First-principles data

- monoclinic KIn3F4 (Pm): PBEsol+D3 volume per atom 18.5 Å^3/atom